Calculated properties

| crystal | case | theory | remark | initial-state term of ΔEB(I 3d5/2) relative to I attached to Si in SiI4 gas, after adding the work function Φ of the adsorbate-free surface [eV] |
|---|---|---|---|---|
| uncovered (111) face of rhodium | I atom (in ISi; bonded to Si) of reacted SiI4 (split into ISi (on Rh) and 3 × I (on Rh)), coverage 1.01 per nm² | r2SCAN ΔSCF on r2SCAN+rVV10 geometries | not checked against measurements; other products may be lower | 0.30 |
| clean (110) surface of RuAl | I atom (in ISi; bonded to Si) of reacted SiI4 (split into ISi (on Ru) and 3 × I (on Ru)), coverage 1.00 per nm² | r2SCAN ΔSCF on r2SCAN+rVV10 geometries | not checked against measurements; other products may be lower | -0.04 |